Calculated properties

Formula	Space group	Case	Method	Remark	Result	experiment
AlSb	Cmcm	-	r²SCAN	-	density of states N(E) averaged over approximately EF ± 0.4 eV 0.330 states/eV per atom	-
Hf2CSi	No. 31	-	PET-MAD-S 1.6 (machine-learned potential)	-	formation energy per atom -0.61 eV per atom	-
Mo3S4Se2	-	neutral antisite S on the Se sublattice (site 2 of 2) in a sheet, 27-atom cell	HSE06@PBE	doubtful	electron affinity (EA) 3.55 eV	-
Ni2AgSn	No. 166	Cu dopant on an Ag site, under +1.6% of biaxial strain in the (111) plane, 25% Cu	GGA-PBE	-	cell parameter a 4.449 angstrom; c-axis lattice parameter 10.49 angstrom; mean dopant–neighbour distance over the 8 closest atoms 2.581 angstrom; relative variation of the volume per atom -1.117 %	-
Cd3HgSe4	P-43m	-	PET-OMat-S (machine-learned potential)	-	volume per atom 30.1 A^3/atom	-
Hf2S	No. 194	(10-10) slab, 8.7 Å film	GGA-PBE	-	density of states N(E) averaged over approximately EF ± 0.2 eV 0.861 states/eV per atom	-
zinc-blende CdS	-	-	PBE+D4	-	harmonic mean of the directional hole effective masses 0.279 m0; VRH shear modulus G 16.04 GPa; VRH-averaged elastic modulus E 44.02 GPa; elastic stiffness constant C11 68.90 GPa; elastic stiffness constant C12 51.96 GPa; elastic stiffness constant C44 24.55 GPa	CdS (P63mc): shear modulus = 15 GPa; CdS (hexagonal, P63mc): Young's modulus = 42 GPa (polycrystal, 293 K); CdS (phase not stated): hole mass = 0.8 m_e (weighted average)
SnIrO4	No. 109	(110) slab, 6.9 Å film	GGA-PBEsol	-	surface formation energy 1.59 J m-2	-